crystal, case, method, result
adsorbed CH₃ on the (211) surface of rhodium, slab cell with a surface area of 1.07 nm², rev-vdW-DF2, integral adsorption energy per adsorbate at 0.9 nm⁻² (negative if bound) -2.43 eV; integral adsorption energy per adsorbate at 2.8 nm⁻² (negative if bound) -2.42 eV; integral adsorption energy per adsorbate at 5.6 nm⁻² (negative if bound) -2.22 eV; integral adsorption energy per adsorbate at 7.5 nm⁻² (negative if bound) -2.14 eV; integral adsorption energy per adsorbate at 8.4 nm⁻² (negative if bound) -2.05 eV; integral adsorption energy per adsorbate at 9.4 nm⁻² (negative if bound) -1.96 eV
adsorbed NO on the (111) surface of molybdenum, slab cell with a surface area of 1.2 nm², optB88-vdW//rev-vdW-DF2, integral adsorption energy per adsorbate at 0.8 nm⁻² (negative if bound) -3.49 eV; integral adsorption energy per adsorbate at 3.3 nm⁻² (negative if bound) -3.64 eV; integral adsorption energy per adsorbate at 7.5 nm⁻² (negative if bound) -3.33 eV; integral adsorption energy per adsorbate at 9.2 nm⁻² (negative if bound) -3.12 eV